gaseous Pt(CO)2(NH3)⁺, doublet, cation of: amminedicarbonylplatinum / ωB97X-D3(BJ) / shortest center-to-ligand Pt-C distance: 1.927 Å / maximum centre-to-ligand Pt–C distance: 1.994 Å / Pt–N interatomic distance: 2.137 Å / carbon–platinum–carbon angle: 97 degrees / smallest C–Pt–N bond angle: 99 degrees / largest ∠C–Pt–N: 164 degrees